At the r²SCAN level, a (10-14)-oriented Sc3AlO6 surface (No. 146) shows a surface energy of 1.7 J/m2.
According to r²SCAN, ScRu2 (Fd-3m) (remark: the magnetic order is undecided) has a largest atomic moment of 0.20 μB, a magnetisation of 0.07 T, a size of the spin polarisation at Fermi level of 39 % and a lead of parallel spins over the best other order of 2 meV per magnetic atom.
At the r²SCAN level, Co5Ir (No. 160) shows an energy of formation of 0.1 eV/atom.
At the r²SCAN level, Zr3TeO8 (No. 14) shows a calculated band gap of 3.0 eV.
At the r2SCAN+rVV10 level, BiHgO2Cl (No. 11) shows a net moment of 0.0 μB/atom.
At the HSE06 level, CeZr6Sn16TcO48 (No. 162) shows a calculated band gap of 2.8 eV.
According to PBEsol, YHf2N3 (No. 186) has a shear modulus of 167 GPa and a Young's modulus of 408 GPa.
According to r²SCAN, the (100) surface of Pd9Pt2Ge2Te4 (Fmm2) (remark: perhaps lowered by a distortion) has a surface energy of 0.6 J/m2.
According to r²SCAN, Ca2AgN (No. 166) has a net moment of 0.0 μB/atom.
According to PBEsol, Ti5Ge4 (No. 62) has an energy of formation of -0.8 eV/atom.
At the r2SCAN+rVV10 level, Li3ScO3 (No. 1) shows a density of 2.91 g/cm³ and a cohesive energy of 5.23 eV/atom.
According to r²SCAN, Co3SeS5 (No. 4) has a net moment of 0.3 μB/atom.